First-principles data

Task: estimate the DFT (PBEsol) result for Ca2SbH [#187] (at 6 GPa).
Answer: V/N 28.4 Å³/atom